La4PtPS2 [P2/m] / GAM / density of states within about 0.2 eV of the Fermi level: 0.995 states/eV per atom